## HfRu4Zn2Ge [P4/mmm]
PET-OMat-S (machine-learned potential) results
bulk modulus: 192 GPa

## orthorhombic ordered Ta$_{1.5}$Nb$_{1.5}$S$_2$ [Amm2]
HSE06+D3(BJ) results
remark: doubtful: it relaxed to a cell whose proportions differ from the given one's by over 8%
bulk modulus: 162 GPa

## monoclinic AsBi$_2$SSe [C2/m]
SevenNet-l3i5 (machine-learned potential) results
bulk modulus: 19 GPa

## cubic CoFeNbSi [F$\bar{4}$3m]
MACE-MPA-0 (machine-learned potential) results
bulk modulus: 287 GPa